Computed values

When KInP2S7 [C2] (at 2 GPa) is calculated with DFT-HSE06, the theoretical band gap is 3.19 eV.